First-principles data

Q: What does HSE give for Mg$_{\mathrm{Si}}$ in diamond cubic silicon (net spin 2 μB at charge 0 and 1 μB at charge -1) (remark: the spin is unsure; such energies were too low in their lab check)?
A: The vertical emission energy for radiative capture of an electron by the defect in charge state 0 is 0.53 eV, the vertical defect-to-conduction-band transition energy, initial charge -1 is 0.80 eV, the E$_{em}$ for hole capture at q = -1 (vertical, if radiative) is 0.34 eV and the vertical photoionization energy for hole emission from charge state 0 is 0.61 eV.